- ScCo$_{2}$Pb [Fm$\bar{3}$m]: SevenNet-l3i5 (machine-learned potential) ΔE$_{f}$ -0.19 eV per atom
- Y2Pd2PBiO2 [P4mm]: GGA-PBEsol ΔE$_{f}$ -1.84 eV per atom
- ordered Sn$_{0.5}$Ge$_{0.5}$Pb$_{2}$ [P3m1]: LDA ΔE$_{f}$ 0.24 eV per atom
- LuVN2 [P63/mmc]: LDA (remark: doubtful: it includes the strain energy of another functional's geometry) ΔE$_{f}$ -1.71 eV per atom